Simulation summary

## fluorite-type MnF2
HSE06 results
theoretical minimum direct band gap: 5.31 eV
measured: MnF2 (rutile, P42/mnm): band gap 9.0 eV

## Rh2Cu2Zn2Ge (#139)
r²SCAN+rVV10 results
bulk modulus B: 183 GPa

## (001) Ni2GaSi surface (#11), ISPIN = 1
PBEsol results
γ_surf: 1.69 J/m²

## Ag4CdAl3 (P3m1)
PBEsol results
bulk modulus B: 101 GPa